formula  space group  case  method  result
Y₂Pd₂O₅  P4₂/m, No. 84  -  r²SCAN  harmonic mean of the directional hole effective masses 2.884 m_0; highest Γ-point phonon frequency of the simulation cell 618.9 cm⁻¹
FrCoF₆  R3̄, No. 148  lattice parameters set to FrRhF₆ values  PBEsol  wavenumber of the lowest-lying optical phonon at the Brillouin zone centre (negative if imaginary) 29.75 cm⁻¹
Os3As2  P-3m1  -  optB88-vdW  volume 16 Å³ per atom
Mg₃Zn₃GeO₈  C2/m, No. 12  -  MACE-MPA-0 (machine-learned potential)  enthalpy of formation -2.1 eV per atom
MgB₂S₄  I4/m, No. 87  -  PBEsol  harmonic mean of the directional hole effective masses 0.624 m_0; G_Hill 26.71 GPa; isotropic Young's modulus in the Voigt–Reuss–Hill (VRH) scheme 65.64 GPa; elastic modulus C11 67.40 GPa; elastic modulus C12 20.13 GPa; elastic modulus C13 8.81 GPa
TaRhPt  P63/mmc  -  PBEsol  volume 15 Å³ per atom
TlRbBi₂S₄  C2, No. 5  -  AM05  volume 31 Å³ per atom
ZrTa₂C  Cmmm, No. 65  -  LDA  electronic density of states near the Fermi level (within about 0.2 eV) 0.492 states/eV per atom; Fermi velocity averaged over the Fermi surface 3.656 10⁵ m/s
CaBiO₃  R3, No. 146  at 5 GPa  PBEsol  wavenumber of the lowest-lying optical phonon at the Brillouin zone centre (negative if imaginary) 109.0 cm⁻¹; one-third of the trace of the high-frequency dielectric tensor 5.305; direction-averaged n(0) 2.303; optical birefringence (extraordinary minus ordinary) -0.034
CsRbLi₂Hg₂Te₄  Cmm2, No. 35  -  PBEsol+D3(BJ)  theoretical energy gap 1.5 eV
CaPb₄S₅  I4/m, No. 87  -  PBEsol  me* 0.25 m_0
MgCoGa  I4mm  -  optB88-vdW  total magnetic moment per atom 0.1 μ_B/atom
Ru₂CuAl₃  Cmmm, No. 65  -  rev-vdW-DF2  enthalpy of formation -0.6 eV per atom
Y₃AlO  Pm3̄m, No. 221  -  PET-OMAD-S (machine-learned potential)  bulk modulus B 83 GPa
anatase (titanium(IV) oxide)  -  biaxially strained by +2% in the (100) plane  PET-MAD-S 1.6 (machine-learned potential)  total energy per atom referenced to zero strain 7.184 meV/atom; direction-averaged in-plane stress σip (positive for tension) 4.863 GPa
CaMg₂NAs  P4/mmm, No. 123  -  PET-OMat-S+D3(BJ) (machine-learned potential)  wavenumber of the lowest-lying optical phonon at the Brillouin zone centre (negative if imaginary) -47.90 cm⁻¹